DFT results

At the r2SCAN level, rutile GeO2 (P42/mnm) with Cl on 3.12% of the O sites (2.2×10²¹ cm⁻³) (periodic array of neutral dopants, at the undoped r2SCAN lattice, site symmetry mm2) (remark: not checked against measurements) shows a mean nearest-neighbour distance of chlorine of 2.177 Å, a shortest distance from Cl to an atom in its first coordination shell of 2.177 Å, a d$_{max}$(Cl–NN) of 2.178 Å, a Cl displacement from the substitutional site of 0.08 Å and an average first-nearest-neighbor (1NN) distance at the host site prior to substitution of 1.888 Å.